the study of a defect (r²SCAN+rVV10, against HSE06's band edges) run on MgZn3S4 (P-43m), P on S's site finished: formation energy of the defect with the Fermi level at mid-gap, under growth conditions that favour it = 1.02 eV